First-principles data

Task: estimate the RPBE on r²SCAN geometries result for dissolved Na in W (Im-3m) (remark: the same calculation in r2SCAN missed its lab check on differences between solutes).
Answer: equilibrium vacancy-mechanism diffusion activation energy Q, measured from its lowest-energy site 4.60 eV

Task: estimate the optB86b-vdW on r²SCAN geometries result for dissolved Ti in Zr (P63/mmc) (remark: the same calculation in r2SCAN missed its lab check on differences between solutes).
Answer: equilibrium vacancy-mechanism diffusion activation energy Q, measured from its lowest-energy site 2.98 eV